Computed values

r2SCAN meta-GGA predicts that the (110) facet of LaGaSb2 [C222_1] (film thickness 4.3 Å) (remark: doubtful: it includes the strain energy of another functional's geometry) has a surface formation energy of 0.78 J/m².